HfNb2Rh6Zn3 (space group Immm) by DFT (PBEsol) -> mean separation ⟨d⟩ between niobium and its 8 closest neighbors 2.649 Å
Ta8Zr3Nb (space group #12) by DFT (PBEsol) -> mean separation ⟨d⟩ between niobium and its 8 closest neighbors 2.914 Å, mean separation ⟨d⟩ between zirconium and its 8 closest neighbors 2.965 Å